Simulation summary

Na2HgPb (F-43m) / r2SCAN / real part of the dielectric function at 633 nm: 12 / Im(ε) at 633 nm: 33
KPrO2 (R-3m) / r2SCAN / shear modulus μ: 43.6 GPa / elastic modulus: 110 GPa / Poisson's ratio: 0.26 / ρ: 4.84 g/cc / K: 72.0 GPa / universal anisotropy factor AU: 0.77
Ca4Ga3Sn (Pmm2) / r2SCAN / reflectance at a wavelength of 450 nm: 40 % / reflectance at a wavelength of 550 nm: 48 % / reflectance at a wavelength of 633 nm: 47 % / reflectance at a wavelength of 650 nm: 45 %
Zn2GaSn (I-42d) / r2SCAN / theoretical energy gap: 0.00 eV
LiCeU2Se4 (P2/m) / r2SCAN / μ_0M_s: 0.29 T / spin polarization at EF: -4 %
V2MnRu (Fm-3m) / r2SCAN / reflectance trough wavelength: 410 nm / reflectance at the dip: 51 %
SrMg6Ag6 (Immm) / r2SCAN / principal component of the electric field gradient at the strontium site: 1.16 ×10²¹ V/m² / strontium electric field gradient (EFG) asymmetry parameter: 0.95 / magnitude of the Sr quadrupole coupling constant: 8.58 MHz / Sr NQR frequency ν_NQR (highest line): 1.32 MHz
NaCrSnSe4 (Pm) / r2SCAN+rVV10 / Neel temperature: 70 K / mean-field transition temperature TMF: 169 K / asymptotic Curie temperature: 9.9 K / bandwidth of the spin-wave dispersion: 48 meV / max. magnon speed: 13 km s⁻¹